First-principles data

According to LAK on r²SCAN geometries, a Ga atom (bonded to 5 O; 3.29 Å from the defect) at an O vacancy (charge 0; the missing O was bonded to 2 In and 1 Zn; nearest metals In at 1.8 Å, Zn at 2.2 Å, In at 2.5 Å, Ga at 3.3 Å and In at 3.6 Å) in a-InGaZnO4 at a low density of 4.75 g/cm³ (remark: such values missed their lab check; a learned potential made the glass; includes a lasting rearrangement of the glass) has a quadrupole coupling C_Q of ⁷¹Ga of 12.4 MHz.

According to LAK on r²SCAN geometries, a Ga atom (with a share of the trapped electrons; neighbours O at 1.90, 1.94 and 1.98 Å; nearest metal In at 2.64 Å; 3.4 Å from the defect) at interstitial H (charge -1; as a hydroxyl; nearest metals Zn at 2.3 Å, Ga at 2.4 Å, Ga at 2.4 Å, In at 2.8 Å and In at 2.9 Å) in a-InGaZnO (In:Ga:Zn = 2:2:1) (remark: such values missed their lab check; a learned potential made the glass; it may ionize in a larger cell; metals trap two of the electrons, and in HSE06 such forms are almost never as stable as charge +1) has a quadrupole coupling C_Q of ⁷¹Ga of -24.2 MHz and a field-gradient asymmetry η of 0.32.

According to LAK on r²SCAN geometries, a Ga atom (neighbours O at 1.88, 1.92, 1.93, 1.95 and 1.97 Å; nearest metal Ga at 2.93 Å; 2.12 Å from the defect) at an O vacancy (charge +2; the missing O was bonded to 3 Ga; nearest metals Ga at 1.8 Å, Ga at 2.1 Å, Ga at 2.3 Å, In at 2.8 Å and Ga at 3.3 Å) in amorphous In-Ga-Zn oxide (In:Ga:Zn = 1:4:1) (remark: such values missed their lab check; a learned potential made the glass; includes a lasting rearrangement of the glass) has a quadrupole coupling C_Q of ⁷¹Ga of -14.6 MHz and a field-gradient asymmetry η of 0.75.

At the LAK on r²SCAN geometries level, a Ga atom (with a share of the trapped electrons; neighbours O at 1.91, 1.92 and 1.93 Å; nearest metal Ga at 2.46 Å; 1.52 Å from the defect) at an O vacancy (charge 0; the missing O was bonded to 3 Ga; nearest metals Ga at 1.5 Å, Ga at 1.6 Å, Ga at 2.2 Å, Ga at 3.5 Å and Ga at 3.9 Å) in amorphous indium gallium oxide with an atomic In:Ga ratio of 1:5 (remark: such values missed their lab check; a learned potential made the glass; the sign means little, as η is near 1) shows a quadrupole coupling C_Q of ⁷¹Ga of -25.3 MHz and a field-gradient asymmetry η of 0.91.

At the LAK on r²SCAN geometries level, a Ga atom (bonded to 4 O; 3.80 Å from the defect) at an O vacancy holding one H (charge -1; as H on metal; the missing O was bonded to 4 Ga; nearest metals Ga at 1.9 Å, Ga at 2.1 Å, Ga at 2.2 Å, Ga at 2.3 Å and Ga at 3.2 Å) in amorphous form of Ga2O3 (remark: such values missed their lab check; a learned potential made the glass; metals trap two of the electrons, and in HSE06 such forms are almost never as stable as charge +1) shows a quadrupole coupling C_Q of ⁷¹Ga of -18.2 MHz.

According to LAK on r²SCAN geometries, a Ga atom (bonded to 4 O; to 5 O without the defect; 2.24 Å from the defect) at an O vacancy holding one H (charge +1; as H on metal; the missing O was bonded to 3 Ga and 1 Zn; nearest metals Ga at 1.8 Å, Ga at 2.2 Å, Ga at 2.3 Å, Zn at 2.3 Å and Ga at 2.9 Å) in a-InGaZnO (In:Ga:Zn = 1:3:2) (remark: such values missed their lab check; a learned potential made the glass) has a quadrupole coupling C_Q of ⁷¹Ga of -19.3 MHz.

At the r2SCAN level, a Ga atom (bonded to 4 O; 3.44 Å from the defect) at an O vacancy (charge +2; the missing O was bonded to 1 In and 3 Zn; nearest metals Zn at 2.0 Å, Zn at 2.3 Å, In at 2.4 Å, Zn at 2.6 Å and Zn at 3.3 Å) in a-InGaZnO (In:Ga:Zn = 1:1:4) (remark: such values missed their lab check; a learned potential made the glass) shows a quadrupole coupling C_Q of ⁷¹Ga of -12.9 MHz and a field-gradient asymmetry η of 0.59.

At the LAK on r²SCAN geometries level, a Ga atom (bonded to 4 O at 1.82 to 1.93 Å) in amorphous indium gallium oxide with an atomic In:Ga ratio of 3:1 (quenched structure 3, no defects) (remark: such values missed their lab check; a learned potential made the glass; the sign means little, as η is near 1) shows a quadrupole coupling C_Q of ⁷¹Ga of 17.1 MHz.

According to LAK on r²SCAN geometries, a Ga atom (bonded to 4 O; 2.96 Å from the defect) at interstitial H (charge -1; as H on metal; nearest metals Zn at 1.7 Å, Zn at 1.7 Å, Zn at 2.9 Å, Ga at 3.0 Å and Zn at 3.3 Å) in a-InGaZnO (In:Ga:Zn = 1:3:6) (remark: such values missed their lab check; a learned potential made the glass; usually not the lowest form at this charge; includes a lasting rearrangement of the glass) has a quadrupole coupling C_Q of ⁷¹Ga of -12.6 MHz.

According to HSE06 on r²SCAN geometries, a Ga atom (bonded to 5 O; 3.30 Å from the defect) at an O vacancy (charge 0; the missing O was bonded to 2 In and 1 Ga; nearest metals In at 1.7 Å, In at 1.7 Å, Ga at 2.6 Å, Ga at 3.1 Å and Ga at 3.3 Å) in amorphous indium gallium oxide with an atomic In:Ga ratio of 2:1 (remark: such values missed their lab check; a learned potential made the glass; it may ionize in a larger cell) has a quadrupole coupling C_Q of ⁷¹Ga of -24.5 MHz.

At the r2SCAN level, a Ga atom (bonded to 4 O; 3.91 Å from the defect) at interstitial H (charge +1; as a hydroxyl; nearest metals Zn at 2.3 Å, Zn at 2.4 Å, In at 2.6 Å, In at 2.6 Å and In at 2.8 Å) in a-InGaZnO (In:Ga:Zn = 3:1:2) (remark: such values missed their lab check; a learned potential made the glass) shows a quadrupole coupling C_Q of ⁷¹Ga of -19.2 MHz and a field-gradient asymmetry η of 0.75.

At the LAK on r²SCAN geometries level, a Ga atom (bonded to 4 O at 1.80 to 1.88 Å) in a-InGaZnO (In:Ga:Zn = 4:2:3) (quenched structure 3, no defects) (remark: such values missed their lab check; a learned potential made the glass; the sign means little, as η is near 1) shows a quadrupole coupling C_Q of ⁷¹Ga of 15.5 MHz.

At the r2SCAN level, a Ga atom (bonded to 4 O; 3.45 Å from the defect) at an O vacancy (charge +2; the missing O was bonded to 2 In and 2 Zn; nearest metals Zn at 2.2 Å, In at 2.4 Å, In at 2.5 Å, Zn at 2.7 Å and Ga at 3.4 Å) in amorphous In-Ga-Zn oxide (In:Ga:Zn = 3:1:1) (remark: such values missed their lab check; a learned potential made the glass; the sign means little, as η is near 1) shows a quadrupole coupling C_Q of ⁷¹Ga of 22.6 MHz and a field-gradient asymmetry η of 1.

According to r2SCAN, a Ga atom (bonded to 4 O; 3.26 Å from the defect) at interstitial H (charge -1; as a hydroxyl; nearest metals Zn at 2.3 Å, Zn at 2.4 Å, Ga at 2.6 Å, Ga at 2.6 Å and Ga at 2.9 Å) in amorphous Ga-Zn oxide (Ga:Zn = 1:2) (remark: such values missed their lab check; a learned potential made the glass; metals trap two of the electrons, and in HSE06 such forms are almost never as stable as charge +1) has a quadrupole coupling C_Q of ⁷¹Ga of 8.4 MHz and a field-gradient asymmetry η of 0.82.

At the LAK on r²SCAN geometries level, a Ga atom (bonded to 4 O at 1.84 to 1.94 Å) in amorphous gallium zinc oxide with an atomic Ga:Zn ratio of 5:1 (quenched structure 2, no defects) (remark: such values missed their lab check; a learned potential made the glass) shows a quadrupole coupling C_Q of ⁷¹Ga of 18.5 MHz.

According to r2SCAN, a Ga atom (bonded to 5 O at 1.86 to 2.01 Å) in amorphous In-Ga-Zn oxide (In:Ga:Zn = 1:2:1) (defect-free, quenched sample 3) (remark: such values missed their lab check; a learned potential made the glass) has a quadrupole coupling C_Q of ⁷¹Ga of 7.9 MHz and a field-gradient asymmetry η of 0.55.

At the HSE06 on r²SCAN geometries level, a Ga atom (bonded to 4 O at 1.81 to 1.88 Å) in amorphous gallium zinc oxide with an atomic Ga:Zn ratio of 2:1 (quenched structure 1, no defects) (remark: such values missed their lab check; a learned potential made the glass) shows a quadrupole coupling C_Q of ⁷¹Ga of 11.7 MHz.

At the r²SCAN with semicore states level, a Ga atom (bonded to 4 O at 1.83 to 1.92 Å) (the higher in coupling of 2 such) in amorphous gallium zinc oxide with an atomic Ga:Zn ratio of 1:1 (quenched structure 2, no defects) (remark: such values missed their lab check; a learned potential made the glass) shows a quadrupole coupling C_Q of ⁷¹Ga of 20.4 MHz.

At the r²SCAN with semicore states level, a Ga atom (bonded to 5 O at 1.88 to 2.04 Å) in a-InGaZnO (In:Ga:Zn = 2:1:2) (quenched structure 1, no defects) (remark: such values missed their lab check; a learned potential made the glass) shows a quadrupole coupling C_Q of ⁷¹Ga of 15.0 MHz.

According to r2SCAN, a Ga atom (bonded to 4 O; 3.26 Å from the defect) at interstitial H (charge +1; as a hydroxyl; nearest metals In at 2.6 Å, In at 2.7 Å, In at 2.7 Å, In at 3.0 Å and Ga at 3.0 Å) in amorphous In-Ga oxide (In:Ga = 1:1) (remark: such values missed their lab check; a learned potential made the glass; includes a lasting rearrangement of the glass) has a quadrupole coupling C_Q of ⁷¹Ga of 12.1 MHz and a field-gradient asymmetry η of 0.45.